Relaxed structures from a DFT study of H2 adsorbed on Ir(211) precovered with 9.1 H per nm²

They can include metastable forms and reference structures, such as a clean host or a free molecule. Learned potentials proposed many of the starting structures, and made any amorphous part.

A slab (H12Ir72), relaxed in rev-vdW-DF2 with the first 36 atoms held:
84
Lattice="10.5678 0 0 -2.1136 10.3543 0 0 0 25" pbc="T T F"
Ir 9.511 0.863 6
Ir 7.397 2.589 6
Ir 5.284 4.314 6
Ir 3.17 6.04 6
Ir 1.057 7.766 6
Ir -1.057 9.492 6
Ir 3.523 0 6.788
Ir 1.409 1.726 6.788
Ir -0.705 3.451 6.788
Ir 7.75 5.177 6.788
Ir 5.636 6.903 6.788
Ir 3.523 8.629 6.788
Ir 5.988 0.863 7.575
Ir 3.875 2.589 7.575
Ir 1.761 4.314 7.575
Ir -0.352 6.04 7.575
Ir 8.102 7.766 7.575
Ir 5.988 9.492 7.575
Ir 0 0 8.363
Ir 8.454 1.726 8.363
Ir 6.341 3.451 8.363
Ir 4.227 5.177 8.363
Ir 2.114 6.903 8.363
Ir 0 8.629 8.363
Ir 2.466 0.863 9.151
Ir 0.352 2.589 9.151
Ir 8.806 4.314 9.151
Ir 6.693 6.04 9.151
Ir 4.579 7.766 9.151
Ir 2.466 9.492 9.151
Ir 7.045 0 9.938
Ir 4.932 1.726 9.938
Ir 2.818 3.451 9.938
Ir 0.705 5.177 9.938
Ir -1.409 6.903 9.938
Ir 7.045 8.629 9.938
Ir 9.49 0.844 10.709
Ir 7.378 2.568 10.707
Ir 5.269 4.292 10.709
Ir 3.157 6.016 10.71
Ir 1.04 7.742 10.706
Ir -1.075 9.47 10.707
Ir 1.388 1.703 11.466
Ir 9.845 3.433 11.458
Ir 7.734 5.163 11.465
Ir 5.623 6.883 11.469
Ir 3.506 8.6 11.467
Ir 1.386 10.326 11.46
Ir 5.999 0.875 12.269
Ir 3.884 2.6 12.267
Ir 1.768 4.324 12.273
Ir -0.343 6.05 12.278
Ir 8.109 7.778 12.281
Ir 5.999 9.5 12.279
Ir 0.022 0.033 13.124
Ir 8.463 1.741 13.115
Ir 6.352 3.464 13.111
Ir 4.237 5.18 13.108
Ir 2.138 6.929 13.132
Ir 0.026 8.663 13.134
Ir 2.476 0.87 13.775
Ir 0.334 2.585 13.77
Ir 8.794 4.287 13.772
Ir 6.689 5.981 13.783
Ir 4.539 7.76 13.786
Ir 2.471 9.507 13.778
Ir 4.893 1.685 14.547
Ir 2.774 3.381 14.549
Ir 0.661 5.102 14.572
Ir 9.118 6.827 14.571
Ir 7.009 8.603 14.619
Ir 4.872 10.328 14.552
H 1.774 6.51 14.804
H -0.321 8.206 14.81
H 8.145 9.933 14.82
H 5.894 7.249 15.075
H 6.269 1.222 15.622
H 4.143 2.927 15.62
H 1.913 4.462 15.698
H -0.294 6.096 15.734
H 8.211 7.885 15.729
H 6.143 9.74 15.697
H 1.901 0.166 16.832
H -0.583 10.072 17.31

A slab (H12Ir72), relaxed in rev-vdW-DF2 with the first 36 atoms held:
84
Lattice="10.5678 0 0 -2.1136 10.3543 0 0 0 25" pbc="T T F"
Ir 9.511 0.863 6
Ir 7.397 2.589 6
Ir 5.284 4.314 6
Ir 3.17 6.04 6
Ir 1.057 7.766 6
Ir -1.057 9.492 6
Ir 3.523 0 6.788
Ir 1.409 1.726 6.788
Ir -0.705 3.451 6.788
Ir 7.75 5.177 6.788
Ir 5.636 6.903 6.788
Ir 3.523 8.629 6.788
Ir 5.988 0.863 7.575
Ir 3.875 2.589 7.575
Ir 1.761 4.314 7.575
Ir -0.352 6.04 7.575
Ir 8.102 7.766 7.575
Ir 5.988 9.492 7.575
Ir 0 0 8.363
Ir 8.454 1.726 8.363
Ir 6.341 3.451 8.363
Ir 4.227 5.177 8.363
Ir 2.114 6.903 8.363
Ir 0 8.629 8.363
Ir 2.466 0.863 9.151
Ir 0.352 2.589 9.151
Ir 8.806 4.314 9.151
Ir 6.693 6.04 9.151
Ir 4.579 7.766 9.151
Ir 2.466 9.492 9.151
Ir 7.045 0 9.938
Ir 4.932 1.726 9.938
Ir 2.818 3.451 9.938
Ir 0.705 5.177 9.938
Ir -1.409 6.903 9.938
Ir 7.045 8.629 9.938
Ir 9.493 0.841 10.706
Ir 7.377 2.567 10.709
Ir 5.263 4.293 10.71
Ir 3.154 6.019 10.706
Ir 1.041 7.741 10.71
Ir -1.074 9.467 10.709
Ir 1.388 1.697 11.464
Ir 9.84 3.425 11.464
Ir 7.726 5.151 11.467
Ir 5.621 6.885 11.462
Ir 3.508 8.61 11.462
Ir 1.389 10.326 11.467
Ir 5.996 0.873 12.276
Ir 3.884 2.598 12.274
Ir 1.773 4.329 12.266
Ir -0.345 6.051 12.274
Ir 8.111 7.775 12.276
Ir 5.999 9.504 12.275
Ir 0.024 0.033 13.135
Ir 8.482 1.756 13.135
Ir 6.362 3.485 13.139
Ir 4.233 5.196 13.114
Ir 2.131 6.912 13.114
Ir 0.029 8.656 13.139
Ir 2.469 0.869 13.775
Ir 0.36 2.598 13.777
Ir 8.812 4.318 13.775
Ir 6.678 6.035 13.773
Ir 4.56 7.742 13.771
Ir 2.463 9.476 13.773
Ir 2.764 3.406 14.548
Ir 0.67 5.114 14.549
Ir 4.874 1.67 14.574
Ir 9.116 6.835 14.574
Ir 6.984 8.556 14.569
Ir 4.873 10.28 14.569
H 8.119 1.307 14.81
H 6.033 3.04 14.81
H -0.341 8.245 14.81
H 8.111 9.941 14.809
H 2.031 4.644 15.631
H 6.036 0.922 15.728
H 3.999 2.776 15.694
H -0.193 6.199 15.694
H 8.15 7.825 15.727
H 6.033 9.546 15.731
H -0.179 1.84 16.851
H 10.026 1.398 17.341

A slab (H12Ir72), relaxed in rev-vdW-DF2 with the first 36 atoms held:
84
Lattice="10.5678 0 0 -2.1136 10.3543 0 0 0 25" pbc="T T F"
Ir 9.511 0.863 6
Ir 7.397 2.589 6
Ir 5.284 4.314 6
Ir 3.17 6.04 6
Ir 1.057 7.766 6
Ir -1.057 9.492 6
Ir 3.523 0 6.788
Ir 1.409 1.726 6.788
Ir -0.705 3.451 6.788
Ir 7.75 5.177 6.788
Ir 5.636 6.903 6.788
Ir 3.523 8.629 6.788
Ir 5.988 0.863 7.575
Ir 3.875 2.589 7.575
Ir 1.761 4.314 7.575
Ir -0.352 6.04 7.575
Ir 8.102 7.766 7.575
Ir 5.988 9.492 7.575
Ir 0 0 8.363
Ir 8.454 1.726 8.363
Ir 6.341 3.451 8.363
Ir 4.227 5.177 8.363
Ir 2.114 6.903 8.363
Ir 0 8.629 8.363
Ir 2.466 0.863 9.151
Ir 0.352 2.589 9.151
Ir 8.806 4.314 9.151
Ir 6.693 6.04 9.151
Ir 4.579 7.766 9.151
Ir 2.466 9.492 9.151
Ir 7.045 0 9.938
Ir 4.932 1.726 9.938
Ir 2.818 3.451 9.938
Ir 0.705 5.177 9.938
Ir -1.409 6.903 9.938
Ir 7.045 8.629 9.938
Ir 9.493 0.841 10.706
Ir 7.377 2.567 10.709
Ir 5.263 4.293 10.71
Ir 3.154 6.019 10.706
Ir 1.041 7.741 10.71
Ir -1.074 9.467 10.709
Ir 1.388 1.697 11.464
Ir 9.84 3.425 11.464
Ir 7.726 5.151 11.467
Ir 5.621 6.885 11.462
Ir 3.508 8.61 11.462
Ir 1.389 10.326 11.467
Ir 5.996 0.873 12.276
Ir 3.884 2.598 12.274
Ir 1.773 4.329 12.266
Ir -0.345 6.051 12.274
Ir 8.111 7.775 12.276
Ir 5.999 9.504 12.275
Ir 0.024 0.033 13.135
Ir 8.482 1.756 13.135
Ir 6.362 3.485 13.139
Ir 4.233 5.196 13.114
Ir 2.131 6.913 13.114
Ir 0.029 8.656 13.139
Ir 2.469 0.869 13.775
Ir 0.359 2.598 13.777
Ir 8.812 4.318 13.775
Ir 6.678 6.035 13.773
Ir 4.56 7.742 13.771
Ir 2.463 9.476 13.773
Ir 2.763 3.405 14.549
Ir 0.67 5.114 14.549
Ir 4.874 1.67 14.574
Ir 9.116 6.835 14.574
Ir 6.984 8.556 14.569
Ir 4.872 10.28 14.569
H 8.118 1.307 14.81
H 6.033 3.04 14.81
H -0.341 8.245 14.81
H 8.111 9.941 14.81
H 2.031 4.645 15.631
H 6.036 0.922 15.728
H 3.999 2.776 15.694
H -0.193 6.199 15.694
H 8.151 7.825 15.727
H 6.032 9.545 15.731
H -0.244 1.814 16.859
H 9.938 1.4 17.355

A slab (H12Ir72), relaxed in rev-vdW-DF2 with the first 36 atoms held:
84
Lattice="10.5678 0 0 -2.1136 10.3543 0 0 0 25" pbc="T T F"
Ir 9.511 0.863 6
Ir 7.397 2.589 6
Ir 5.284 4.314 6
Ir 3.17 6.04 6
Ir 1.057 7.766 6
Ir -1.057 9.492 6
Ir 3.523 0 6.788
Ir 1.409 1.726 6.788
Ir -0.705 3.451 6.788
Ir 7.75 5.177 6.788
Ir 5.636 6.903 6.788
Ir 3.523 8.629 6.788
Ir 5.988 0.863 7.575
Ir 3.875 2.589 7.575
Ir 1.761 4.314 7.575
Ir -0.352 6.04 7.575
Ir 8.102 7.766 7.575
Ir 5.988 9.492 7.575
Ir 0 0 8.363
Ir 8.454 1.726 8.363
Ir 6.341 3.451 8.363
Ir 4.227 5.177 8.363
Ir 2.114 6.903 8.363
Ir 0 8.629 8.363
Ir 2.466 0.863 9.151
Ir 0.352 2.589 9.151
Ir 8.806 4.314 9.151
Ir 6.693 6.04 9.151
Ir 4.579 7.766 9.151
Ir 2.466 9.492 9.151
Ir 7.045 0 9.938
Ir 4.932 1.726 9.938
Ir 2.818 3.451 9.938
Ir 0.705 5.177 9.938
Ir -1.409 6.903 9.938
Ir 7.045 8.629 9.938
Ir 9.491 0.841 10.709
Ir 7.376 2.568 10.71
Ir 5.267 4.294 10.706
Ir 3.154 6.015 10.71
Ir 1.039 7.741 10.709
Ir -1.074 9.47 10.706
Ir 1.386 1.7 11.464
Ir 9.839 3.425 11.468
Ir 7.734 5.159 11.462
Ir 5.621 6.884 11.462
Ir 3.502 8.6 11.468
Ir 1.388 10.326 11.464
Ir 5.997 0.873 12.274
Ir 3.887 2.603 12.266
Ir 1.769 4.325 12.274
Ir -0.344 6.049 12.276
Ir 8.112 7.778 12.275
Ir 5.996 9.502 12.276
Ir 0.028 0.03 13.137
Ir 8.475 1.759 13.137
Ir 6.346 3.47 13.113
Ir 4.245 5.187 13.114
Ir 2.143 6.93 13.139
Ir 0.024 8.662 13.136
Ir 2.473 0.872 13.777
Ir 0.358 2.592 13.775
Ir 8.791 4.308 13.773
Ir 6.673 6.016 13.771
Ir 4.577 7.75 13.773
Ir 2.469 9.498 13.775
Ir 4.877 1.68 14.549
Ir 2.784 3.388 14.549
Ir 0.661 5.109 14.574
Ir 9.097 6.83 14.569
Ir 6.986 8.554 14.569
Ir 4.874 10.299 14.574
H 8.146 1.315 14.809
H 1.772 6.519 14.81
H -0.343 8.215 14.811
H 8.117 9.936 14.811
H 4.147 2.921 15.63
H 6.114 1.052 15.693
H 1.92 4.473 15.694
H -0.304 6.097 15.728
H 8.144 7.816 15.732
H 6.035 9.551 15.727
H 8.256 3.472 16.89
H 7.878 3.009 17.348

A slab (H12Ir72), relaxed in rev-vdW-DF2 with the first 36 atoms held:
84
Lattice="10.5678 0 0 -2.1136 10.3543 0 0 0 25" pbc="T T F"
Ir 9.511 0.863 6
Ir 7.397 2.589 6
Ir 5.284 4.314 6
Ir 3.17 6.04 6
Ir 1.057 7.766 6
Ir -1.057 9.492 6
Ir 3.523 0 6.788
Ir 1.409 1.726 6.788
Ir -0.705 3.451 6.788
Ir 7.75 5.177 6.788
Ir 5.636 6.903 6.788
Ir 3.523 8.629 6.788
Ir 5.988 0.863 7.575
Ir 3.875 2.589 7.575
Ir 1.761 4.314 7.575
Ir -0.352 6.04 7.575
Ir 8.102 7.766 7.575
Ir 5.988 9.492 7.575
Ir 0 0 8.363
Ir 8.454 1.726 8.363
Ir 6.341 3.451 8.363
Ir 4.227 5.177 8.363
Ir 2.114 6.903 8.363
Ir 0 8.629 8.363
Ir 2.466 0.863 9.151
Ir 0.352 2.589 9.151
Ir 8.806 4.314 9.151
Ir 6.693 6.04 9.151
Ir 4.579 7.766 9.151
Ir 2.466 9.492 9.151
Ir 7.045 0 9.938
Ir 4.932 1.726 9.938
Ir 2.818 3.451 9.938
Ir 0.705 5.177 9.938
Ir -1.409 6.903 9.938
Ir 7.045 8.629 9.938
Ir 9.491 0.841 10.709
Ir 7.376 2.568 10.71
Ir 5.267 4.294 10.706
Ir 3.154 6.015 10.71
Ir 1.039 7.741 10.709
Ir -1.074 9.47 10.706
Ir 1.386 1.7 11.464
Ir 9.839 3.425 11.468
Ir 7.734 5.159 11.462
Ir 5.621 6.884 11.462
Ir 3.502 8.6 11.468
Ir 1.388 10.326 11.464
Ir 5.997 0.873 12.274
Ir 3.887 2.603 12.266
Ir 1.769 4.325 12.274
Ir -0.344 6.049 12.276
Ir 8.112 7.778 12.275
Ir 5.996 9.502 12.276
Ir 0.028 0.03 13.136
Ir 8.475 1.759 13.138
Ir 6.346 3.47 13.114
Ir 4.245 5.187 13.114
Ir 2.142 6.93 13.139
Ir 0.024 8.662 13.136
Ir 2.473 0.872 13.776
Ir 0.358 2.592 13.775
Ir 8.791 4.309 13.774
Ir 6.673 6.016 13.771
Ir 4.577 7.75 13.773
Ir 2.469 9.497 13.775
Ir 4.877 1.679 14.548
Ir 2.784 3.388 14.549
Ir 0.662 5.109 14.574
Ir 9.097 6.83 14.568
Ir 6.986 8.553 14.569
Ir 4.873 10.298 14.574
H 8.146 1.314 14.809
H 1.772 6.519 14.81
H -0.343 8.214 14.811
H 8.117 9.936 14.811
H 4.146 2.92 15.63
H 6.113 1.05 15.694
H 1.92 4.473 15.694
H -0.306 6.095 15.728
H 8.143 7.816 15.732
H 6.035 9.551 15.727
H 7.607 3.542 16.751
H 7.879 3.315 17.415

A slab (H12Ir72), relaxed in rev-vdW-DF2 with the first 36 atoms held:
84
Lattice="10.5678 0 0 -2.1136 10.3543 0 0 0 25" pbc="T T F"
Ir 9.511 0.863 6
Ir 7.397 2.589 6
Ir 5.284 4.314 6
Ir 3.17 6.04 6
Ir 1.057 7.766 6
Ir -1.057 9.492 6
Ir 3.523 0 6.788
Ir 1.409 1.726 6.788
Ir -0.705 3.451 6.788
Ir 7.75 5.177 6.788
Ir 5.636 6.903 6.788
Ir 3.523 8.629 6.788
Ir 5.988 0.863 7.575
Ir 3.875 2.589 7.575
Ir 1.761 4.314 7.575
Ir -0.352 6.04 7.575
Ir 8.102 7.766 7.575
Ir 5.988 9.492 7.575
Ir 0 0 8.363
Ir 8.454 1.726 8.363
Ir 6.341 3.451 8.363
Ir 4.227 5.177 8.363
Ir 2.114 6.903 8.363
Ir 0 8.629 8.363
Ir 2.466 0.863 9.151
Ir 0.352 2.589 9.151
Ir 8.806 4.314 9.151
Ir 6.693 6.04 9.151
Ir 4.579 7.766 9.151
Ir 2.466 9.492 9.151
Ir 7.045 0 9.938
Ir 4.932 1.726 9.938
Ir 2.818 3.451 9.938
Ir 0.705 5.177 9.938
Ir -1.409 6.903 9.938
Ir 7.045 8.629 9.938
Ir 9.491 0.841 10.709
Ir 7.376 2.568 10.71
Ir 5.267 4.294 10.706
Ir 3.154 6.015 10.71
Ir 1.039 7.741 10.709
Ir -1.074 9.47 10.706
Ir 1.385 1.7 11.464
Ir 9.839 3.425 11.467
Ir 7.734 5.159 11.462
Ir 5.621 6.884 11.462
Ir 3.502 8.6 11.467
Ir 1.388 10.326 11.464
Ir 5.997 0.873 12.274
Ir 3.886 2.603 12.266
Ir 1.769 4.325 12.274
Ir -0.344 6.049 12.276
Ir 8.112 7.778 12.275
Ir 5.995 9.502 12.276
Ir 0.028 0.03 13.136
Ir 8.475 1.759 13.139
Ir 6.346 3.47 13.114
Ir 4.244 5.187 13.114
Ir 2.142 6.93 13.139
Ir 0.024 8.662 13.136
Ir 2.473 0.872 13.776
Ir 0.357 2.593 13.775
Ir 8.792 4.309 13.773
Ir 6.673 6.016 13.771
Ir 4.577 7.75 13.773
Ir 2.469 9.497 13.775
Ir 4.876 1.679 14.548
Ir 2.784 3.388 14.548
Ir 0.661 5.109 14.574
Ir 9.097 6.83 14.569
Ir 6.986 8.553 14.569
Ir 4.873 10.298 14.574
H 8.146 1.315 14.81
H 1.773 6.519 14.81
H -0.343 8.214 14.811
H 8.117 9.936 14.811
H 4.142 2.916 15.632
H 6.113 1.051 15.694
H 1.921 4.474 15.694
H -0.305 6.096 15.728
H 8.142 7.815 15.732
H 6.034 9.549 15.728
H 5.865 4.918 16.745
H 5.946 5.072 17.477
